First-principles data

According to DFT (PBE), tetragonal SrZrO3 (I4/mcm) (under uniaxial strain of -2% in the [110] direction) has an average strain perpendicular to the loading direction of 0.380 %. At the DFT (PBEsol) level, LuAgZnP2 (P3m1) (under uniaxial strain of +1% in the [0001] direction) shows an average strain perpendicular to the loading direction of -0.258 %.